First-principles data

We ran LAK ΔSCF on r2SCAN geometries on an O atom (neighbours Ga at 1.86 Å (which has 4 O), Zn at 1.98 Å (5 O), Ga at 2.09 Å (6 O), In at 2.39 Å (3 O); 3.49 Å from the defect) at an O vacancy (charge 0; the missing O was bonded to 1 In, 1 Ga and 2 Zn; nearest metals In at 1.5 Å, Ga at 1.8 Å, Zn at 2.2 Å, Zn at 2.7 Å and Ga at 3.5 Å) in InGaZnO4 (amorphous, quench rate = 3 K/ps) (remark: not checked against measurements; a learned potential made the glass; includes a lasting rearrangement of the glass) and found that its O 1s binding energy relative to the average for oxygen in the defect-free film is 0.13 eV. We ran RPBE-D3//r2SCAN+rVV10 on tricarbonyl(2,3-dimethylbutadiene)ruthenium adsorbed on amorphous HfO2 with 6.7 OH per nm² (coverage 0.84 per nm², intact) (remark: not checked against measurements; one small patch, and a learned potential made the glass) and found that its ΔE_ads (negative means binding) is -1.06 eV. We ran transition-state theory on r2SCAN+rVV10 on the reaction MoO2Cl2 → MoO2Cl2* (in which the surface's O-Si bond parts) at a full inhibitor layer of aniline (bound by aniline → C6H6N* + H*; 1.4 per nm²), less one molecule per cell, on dried a-SiO2 substrate with strained Si exposed at the surface and free OH at 1.4 groups/nm² (1.45 nm² cell, gas at 10 Pa) (remark: not checked against measurements; an unconfirmed saddle; one patch of a glass that a learned potential made; the slab has a lower form; with estimated vibrations) and found that its Arrhenius activation energy of the reaction from the adsorbed state at 400 °C is 0.42 eV, its log10 of the pre-exponential factor for the reaction from the adsorbed state in s⁻¹ at 400 °C is 13.2, its log10 of the rate constant from the adsorbed state in s⁻¹ at 400 °C is 10.1, its log10 of the reverse rate constant in s⁻¹ at 400 °C is 0.5 and its log10 of the site-normalised forward rate (s⁻¹) at 400 °C, reverse step neglected is 2.3. We ran harmonic transition-state theory on r2SCAN+rVV10//rev-vdW-DF2 on the reaction CH3C(CH3)CHC(CH3)CH3* → Hdmpd* + H* on Ru(0001) (Hdmpd: 2,4-dimethyl-1,3-pentadiene) (remark: the same calculation in rev-vdW-DF2 missed its lab check on barriers) and found that its log10 k_fwd (s⁻¹) at 200 °C is 9.4, its log10 k_fwd (s⁻¹) at 300 °C is 10.0, its log10 k_fwd (s⁻¹) at 400 °C is 10.5 and its lg(k_rev/s⁻¹) at 300 °C, site-normalised, unit coverages is 3.7.